Computed values

[DFT (r2SCAN)] Mn4Au2CN (P-3m1, no. 164): ηQ(N) = 0.41
[DFT (r2SCAN)] FeIr2 (Cmcm, no. 63): ηQ(Fe) = 0.26